We ran r²SCAN on trigonal Be3CoNi2 (P-3m1, #164) and found that its formation energy from the elements is -0.41 eV per atom.

We ran r²SCAN on YZnGaO4 (P4/nbm) and found that its formation energy from the elements is -2.33 eV per atom.

When VWSi2 (Pm) is calculated with r²SCAN, the formation energy from the elements is -0.36 eV per atom.

We ran r²SCAN+U on tetragonal Bi4Fe2O9 (P-421c, #114) and found that its formation energy from the elements is -1.36 eV per atom.

When Ta3O4N (P21/m) is calculated with r²SCAN, the formation energy from the elements is -2.44 eV per atom.

When orthorhombic V2C (divanadium carbide) (Pnnm, #58) is calculated with r²SCAN, the formation energy from the elements is -0.57 eV per atom. Experiment gives V2C (phase not stated) a formation enthalpy of -146 kJ/mol (298 K).

We ran r²SCAN on monoclinic CaFeMgTe3 (Pm, #6) and found that its formation energy from the elements is -0.91 eV per atom.

We ran r²SCAN on triclinic K2Nb3O11Sb (P1, #1) and found that its formation energy from the elements is -2.54 eV per atom.

We ran r²SCAN on CuGa2VN4 (P2221) and found that its formation energy from the elements is -0.57 eV per atom.

When Ca2Y2O5 (P-3m1) is calculated with r²SCAN, the formation energy from the elements is -3.52 eV per atom.

When monoclinic Au2GaSi2 (P21/m, #11) (spin polarization neglected) is calculated with r²SCAN, the formation energy from the elements is -0.09 eV per atom.

We ran r²SCAN+U+rVV10 on trigonal AuCr2O4Sb (P3, #143) and found that its formation energy from the elements is -1.75 eV per atom.

We ran r²SCAN on orthorhombic AlGe4 (Pmm2, #25) and found that its formation energy from the elements is 0.06 eV per atom.

When cubic MgNTi3 (Pm-3m, #221) is calculated with r²SCAN, the formation energy from the elements is -0.78 eV per atom.

When monoclinic BiCoO6SbSr (Pc, #7) is calculated with r²SCAN+U, the formation energy from the elements is -1.91 eV per atom.

When orthorhombic HfPtSi (Pnma, #62) is calculated with r²SCAN, the formation energy from the elements is -1.16 eV per atom.